Computed values

LuLaRu6Si4 (P6/mmm) by PET-OMAD-S (machine-learned potential) -> lowest optical phonon at the zone centre (negative if imaginary) -102.1 cm⁻¹
InGaPAs (R3m), +2.4% biaxial strain in the (0001) plane, other dimensions held by DFT (LDA) (remark: without LO-TO splitting) -> highest zone-center phonon frequency 310 cm-1
In3AlP4 (No. 160), (0001) plane strained biaxially by +2%, remaining dimensions unchanged by DFT-PBEsol (remark: doubtful) -> static dielectric constant 14.0
Sc3BTl (No. 221) by DFT-PBEsol -> formation energy -0.40 eV/atom
14H-SiC, (0001) plane strained biaxially by +3%, remaining dimensions unchanged by PBE0@PBE -> computed smallest direct gap 4.552 eV; vs measured: unstrained SiC (cubic, F-43m): smallest direct gap 6.0 eV (300 K)
SnGeSe2, sheet by r2SCAN+rVV10 -> ionization energy 4.94 eV
Ag2NiMo2O8 (No. 2) by PBE+U -> lattice constant a 6.002 Å, lattice constant b 6.047 Å, lattice constant c 6.050 Å
Fe2CoPd (No. 187) by EAM (force field) (remark: without LO-TO splitting) -> highest zone-center phonon frequency 279 cm-1
MgSn5O6, nanosheet by TPSS (remark: doubtful) -> ionization energy 5.04 eV
orthorhombic MgGeN2 (Pna21) by DFT (LDA) -> longest distance from N to its first shell of neighbours 2.086 Å
Bi2FeAlO6 (No. 148), biaxial ε_∥ = -2%, (0001) plane by DFT-PBE -> strain normal to the (0001) plane 1.012 %
TiTa2NbN4 (R3m) by PET-MAD-S 1.6 (machine-learned potential) -> lowest optical phonon at the zone centre (negative if imaginary) 98.11 cm⁻¹